Calculated properties

Task: estimate the r2SCAN and PBEsol+U result for Ag$_2$Cr$_2$SnS$_6$ in #12.
Answer: optical permittivity ε$_{opt}$ 7.91, ionic permittivity 2.39, RI 2.81, optical birefringence 0.307, reflectivity below the band gap 0.226 and electronic polarizability 40.9 Å³ per formula unit